Computed values

Task: estimate the r²SCAN result for CuGe2N3 (Cmc21).
Answer: shear modulus 87 GPa and Young's modulus 223 GPa

Task: estimate the r²SCAN+rVV10 result for barium hexathiohypodiphosphate (#14).
Answer: shear modulus 15 GPa and Young's modulus 37 GPa

Q: What does r²SCAN give for Zr19TiSnSb12N3 (#1)?
A: The shear modulus is 54 GPa and the Young's modulus is 140 GPa.

Task: estimate the r²SCAN+rVV10 result for HfPtSn (#216).
Answer: shear modulus 75 GPa and Young's modulus 194 GPa

Task: estimate the r²SCAN result for NiSn (P63/mmc).
Answer: shear modulus 54 GPa and Young's modulus 143 GPa

Q: What does r²SCAN+rVV10 give for yellow-phase RbSnI3 (Pnma)?
A: The shear modulus is 7 GPa and the Young's modulus is 19 GPa.

Q: What does r²SCAN give for Ti30WMo6N39 (#1)?
A: The shear modulus is 191 GPa and the Young's modulus is 469 GPa.

Q: What does r²SCAN give for NiCu4Zn (#174)?
A: The shear modulus is 56 GPa and the Young's modulus is 151 GPa.

Q: What does r²SCAN+rVV10 give for PbTiO4 (#29)?
A: The shear modulus is 67 GPa and the Young's modulus is 178 GPa.

Q: What does r²SCAN give for Rb2Ti2Nb5O10 (#139)?
A: The shear modulus is 59 GPa and the Young's modulus is 151 GPa.

Task: estimate the r²SCAN+rVV10 result for In7As5Te3 (#8).
Answer: shear modulus 23 GPa and Young's modulus 58 GPa

Task: estimate the r²SCAN result for Ti2TaGa2C2 (#164).
Answer: shear modulus 74.3 GPa and Young's modulus 192 GPa

Q: What does r²SCAN give for Ca4NiSn8P8 (#166)?
A: The shear modulus is 36 GPa and the Young's modulus is 89 GPa.

Q: What does r²SCAN give for Cd2CoMnSi2O10 (P-1)?
A: The shear modulus is 70 GPa and the Young's modulus is 182 GPa.

Task: estimate the r²SCAN result for BaAl3 (#63).
Answer: shear modulus 35 GPa and Young's modulus 84 GPa

Q: What does r²SCAN+rVV10 give for PbBiMn2AlO8 (#8)?
A: The shear modulus is 48 GPa and the Young's modulus is 122 GPa.